crystal	case	functional	remark	result
surface reaction MoF$_6$* + SiCl$_3$* → MoF$_5$* + SiCl$_3$F* on the Si-terminated (10$\bar{1}$1) surface of hexagonal MoSi$_2$	-	RPBE//rev-vdW-DF2	the surface itself rearranges; only an estimate, as no saddle converged; further bonds break past the saddle	E$_a$ relative to separately adsorbed reactants 1.17 eV
the reaction Zr(N(CH3)2)3(Cp)* + H* → Zr(N(CH3)2)2(Cp)* + HN(CH3)2* on Al-terminated D023-ZrAl3(110)	-	optB88-vdW//rev-vdW-DF2	the same calculation in rev-vdW-DF2 missed its lab check; the saddle is only one stage's, and another may be higher; DFT didn't follow the whole path	E$_a$ relative to separately adsorbed reactants 1.20 eV
step in which adsorbed Al(CH$_3$)$_2$Cl$_2$ and adsorbed RuCl(CO)$_3$ react to give adsorbed Ru(CH$_3$)Cl(CO)$_3$ and adsorbed Al(CH$_3$)Cl$_2$ on Al/Ru-terminated RuAl(110)	-	RPBE//rev-vdW-DF2	a bond is so stretched that an adsorbate may be little more than its pieces; the barrier may be far too high, as the path may not begin at the reactant's lowest pose; the path may not begin at the reactant's pose	E$_a$ relative to separately adsorbed reactants 1.83 eV
the reaction Ir(CH2CHCH2)(CO)3* + O* → Ir(CO)3* + CH2CH(CH2)O* on Ir(111) precovered with 7.4 O per nm²	1.61 nm² cell	r2SCAN+rVV10//rev-vdW-DF2	the same calculation in rev-vdW-DF2 missed its lab check on clean surfaces' barriers; a ligand is bound by another atom than usual; an adsorbed state may be short-lived; the barrier may be far too high, as the path may not begin at the reactant's lowest pose; a lower path, on which other bonds change too, may exist; the barrier may be too low, as DFT didn't follow the whole path; a lower path may have been missed	E$_a$ relative to separately adsorbed reactants 2.98 eV
reaction MoH2Cp2* + H* → MoHCp2* + H2* on Mo(110)	-	RPBE//rev-vdW-DF2	an adsorbate's ring lies on the surface, and has nearly left its metal; the barrier may be far too high, as the path may not begin at the reactant's lowest pose; probably too high; only an estimate, as no saddle converged	E$_a$ relative to separately adsorbed reactants 2.88 eV
reaction of adsorbed HCOOH with adsorbed O to give adsorbed HCOO and adsorbed OH on Ru(0001) pre-covered with 5.9 O atoms per nm²	surface cell area 1.02 nm²	optB88-vdW//rev-vdW-DF2	the same calculation in rev-vdW-DF2 missed its lab check on clean surfaces' barriers	E$_a$ relative to separately adsorbed reactants 0.30 eV; E$_a$ of the reverse step, with the products adsorbed apart as the reference 0.63 eV; coverage-induced shift of the transition-state energy from its clean-surface value, both relative to the gas phase 0.37 eV
reaction Rh(MeCp)(chd)* + O* → Rh(chd)* + cyclo[C(CH3)(O)CHCHCHCH]* on Rh(211) precovered with 7.9 O per nm²	1.78 nm² cell, chd: 1,3-cyclohexadiene	RPBE//rev-vdW-DF2	the layer rearranges into a higher form than its reference, and a lower one may exist; an adsorbate's ring lies on the surface, and has nearly left its metal; the barrier may be too high, as the path starts above the reactants' lowest state; the barrier may be too low, as DFT didn't follow the whole path; DFT didn't follow the whole path	E$_a$ relative to separately adsorbed reactants 2.26 eV
CH$_3$NC(CH$_3$)NCH* + O* → CH$_3$NC(CH$_3$)NC* + OH* on Co(0001)	-	rev-vdW-DF2	this method missed its lab check	E$_a$ relative to separately adsorbed reactants 1.30 eV
surface reaction TiF$_4$* + SiH$_3$* → TiF$_3$* + SiH$_3$F* on an Si/Ti-terminated (131) slab of the C54 polymorph of TiSi$_2$ (axes a < b < c)	-	rev-vdW-DF2	this method missed its lab check	E$_a$ relative to separately adsorbed reactants 1.11 eV
reaction Hf(N(CH3)2)4(NH2)* + H* → Hf(N(CH3)2)3(NH2)* + HN(CH3)2* on Hf/N-terminated HfN(100)	-	rev-vdW-DF2	this method missed its lab check; a much lower path may exist	E$_a$ relative to separately adsorbed reactants 1.95 eV
reaction Si2H6* + Cl* → SiH3SiH2* + HCl* on Si-terminated MnP-type RhSi(011) (axes b < a < c) precovered with 8.8 Cl per nm²	surface cell area 1.58 nm²	RPBE//rev-vdW-DF2	an adsorbed state may be short-lived; a lower minimum lies just before the saddle; DFT didn't follow the whole path	E$_a$ relative to separately adsorbed reactants 1.55 eV
reaction step from PtF$_6$* and Si(CH$_3$)$_3$* to PtF$_5$* and SiF(CH$_3$)$_3$* on the Pt(111) facet	-	rev-vdW-DF2	this method missed its lab check; the saddle is only one stage's, and another may be higher; a lower minimum lies just before the saddle; DFT didn't follow the whole path	E$_a$ relative to separately adsorbed reactants 0.58 eV